AlLaS₂ (space group Pmn2₁, No. 31) was studied in mBEEF (remark: doubtful), where its hole mass (harmonic mean over directions) equals 0.949 m_e.
SnMg₄SiO₈ (space group F-43m, No. 216) was studied in r²SCAN (remark: doubtful), where its hole mass (harmonic mean over directions) equals 2.033 m_e.
HgZn₂PI₃ (space group Pm, No. 6) was studied in TASK, where its hole mass (harmonic mean over directions) equals 0.508 m_e.
AlGa₂ScN₄ (space group R-3m, No. 166) was studied in OFR2, where its hole mass (harmonic mean over directions) equals 0.698 m_e.